Computed values

Ti(NH2)I* dissociation into TiI* and NH2* on the N/Ti-terminated TiN(100) surface by rev-vdW-DF2 → breaking Ti-N bond distance at the TS 3.24 Å, imaginary frequency of the transition state (magnitude, rigid slab) 68 cm^-1, Q_ads^TS (Bader, net) -0.31 e, zero-point energy correction to the forward activation energy -0.01 eV